DFT results

Q: What does dielectric-dependent PBE0 give for a film of a-Lu0.9Si0.1O1.55 on Ge (remark: a learned potential made the glass; this method failed its lab check)?
A: The calculated insulator gap is 5.879 eV.

Task: estimate the dielectric-dependent PBE0 result for a film of a-B0.6Zn0.4O1.3 on 4H-SiC (remark: a learned potential made the glass).
Answer: calculated insulator gap 6.875 eV

Task: estimate the dielectric-dependent PBE0 result for a film of a-Ga0.9Hf0.1O1.55 on 4H-SiC (remark: a learned potential made the glass).
Answer: calculated insulator gap 4.871 eV

Q: What does dielectric-dependent PBE0 give for amorphous Y0.6Be0.4O1.3 on GaN (remark: a learned potential made the glass)?
A: The calculated insulator gap is 6.345 eV.

Task: estimate the dielectric-dependent PBE0 result for a film of a-Al0.8Sc0.2O1.09N0.27 on GaN (remark: a learned potential made the glass).
Answer: calculated insulator gap 5.662 eV

Task: estimate the dielectric-dependent PBE0 result for amorphous Ti0.9P0.1O2.05 on InP (remark: a learned potential made the glass; this method failed its lab check).
Answer: calculated insulator gap 5.111 eV

Task: estimate the dielectric-dependent PBE0 result for amorphous Al2O3 on GaSb (remark: a learned potential made the glass; this method failed its lab check).
Answer: calculated insulator gap 7.250 eV

Q: What does dielectric-dependent PBE0 give for a film of a-Si0.6Ca0.4O1.6 on single-layer MoS2 (remark: a learned potential made the glass; this method failed its lab check)?
A: The calculated insulator gap is 7.885 eV.

Task: estimate the dielectric-dependent PBE0 result for amorphous Si0.7Sc0.3O1.85 on Si (remark: a learned potential made the glass; this method failed its lab check).
Answer: calculated insulator gap 8.255 eV

Q: What does dielectric-dependent PBE0 give for a film of a-Zr0.6Y0.4O1.8 on 4H-SiC (remark: a learned potential made the glass)?
A: The calculated insulator gap is 5.690 eV.

Q: What does dielectric-dependent PBE0 give for a film of a-Si0.8Hf0.2O2 on 4H-SiC (remark: a learned potential made the glass)?
A: The calculated insulator gap is 8.956 eV.

Q: What does dielectric-dependent PBE0 give for a film of a-Y0.8Ga0.2O1.5 on 4H-SiC (remark: a learned potential made the glass)?
A: The calculated insulator gap is 5.535 eV.

Task: estimate the dielectric-dependent PBE0 result for amorphous B0.8Ca0.2O1.4 on 4H-SiC (remark: a learned potential made the glass).
Answer: calculated insulator gap 8.626 eV

Task: estimate the dielectric-dependent PBE0 result for a film of a-Zn0.9Sc0.1O1.05 on 4H-SiC (remark: a learned potential made the glass).
Answer: calculated insulator gap 3.153 eV

Q: What does dielectric-dependent PBE0 give for a film of a-Mg2Y2O5 on 4H-SiC (remark: a learned potential made the glass)?
A: The calculated insulator gap is 5.671 eV.

Task: estimate the dielectric-dependent PBE0 result for a film of a-Hf0.6Nb0.4O2.2 on SiGe3 (remark: a learned potential made the glass; this method failed its lab check).
Answer: calculated insulator gap 5.513 eV

Q: What does dielectric-dependent PBE0 give for amorphous B0.6Al0.4O1.5 on InP (remark: a learned potential made the glass; this method failed its lab check)?
A: The calculated insulator gap is 8.820 eV.

Q: What does dielectric-dependent PBE0 give for a film of a-Hf0.6Al0.4O1.8 on GaN (remark: a learned potential made the glass)?
A: The calculated insulator gap is 6.585 eV.

Q: What does dielectric-dependent PBE0 give for a film of a-Zr0.7Mg0.3O1.7 on InGaAs2 (remark: a learned potential made the glass; this method failed its lab check)?
A: The calculated insulator gap is 5.719 eV.

Q: What does dielectric-dependent PBE0 give for a film of a-Hf0.6Zr0.4O2 on 4H-SiC (remark: a learned potential made the glass)?
A: The calculated insulator gap is 5.797 eV.

Q: What does dielectric-dependent PBE0 give for a film of a-BTaO4 on single-layer WS2 (remark: a learned potential made the glass; this method failed its lab check)?
A: The calculated insulator gap is 6.521 eV.

Task: estimate the dielectric-dependent PBE0 result for amorphous Zr0.8Ba0.2O1.1N0.47 on GaN (remark: a learned potential made the glass).
Answer: calculated insulator gap 4.104 eV

Task: estimate the dielectric-dependent PBE0 result for a film of a-Hf2Lu2O7 on GaN (remark: a learned potential made the glass).
Answer: calculated insulator gap 6.029 eV

Task: estimate the dielectric-dependent PBE0 result for a film of a-Zr0.8Sc0.2O1.9 on GaN (remark: a learned potential made the glass).
Answer: calculated insulator gap 5.724 eV

Task: estimate the dielectric-dependent PBE0 result for amorphous Zr0.8Al0.2O1.9 on Ge (remark: a learned potential made the glass; this method failed its lab check).
Answer: calculated insulator gap 5.797 eV

Q: What does dielectric-dependent PBE0 give for a film of a-Al0.7Ba0.3O1.35 on 4H-SiC (remark: a learned potential made the glass)?
A: The calculated insulator gap is 6.639 eV.

Q: What does dielectric-dependent PBE0 give for amorphous Ti0.8Be0.2O1.8 on 4H-SiC (remark: a learned potential made the glass)?
A: The calculated insulator gap is 4.791 eV.

Q: What does dielectric-dependent PBE0 give for a film of a-Sr0.8In0.2O0.67N0.29 on 4H-SiC (remark: a learned potential made the glass)?
A: The calculated insulator gap is 2.273 eV.

Task: estimate the dielectric-dependent PBE0 result for amorphous Hf2Sc2O7 on 4H-SiC (remark: a learned potential made the glass).
Answer: calculated insulator gap 6.079 eV

Task: estimate the dielectric-dependent PBE0 result for a film of a-B0.6Sc0.4O1.5 on 4H-SiC (remark: a learned potential made the glass).
Answer: calculated insulator gap 7.756 eV

Q: What does dielectric-dependent PBE0 give for a film of a-MgO0.61N0.26 on GaN (remark: a learned potential made the glass)?
A: The calculated insulator gap is 3.254 eV.

Q: What does dielectric-dependent PBE0 give for a film of a-Hf0.7Ti0.3O1.45N0.36 on single-layer WSe2 (remark: a learned potential made the glass; this method failed its lab check)?
A: The calculated insulator gap is 4.096 eV.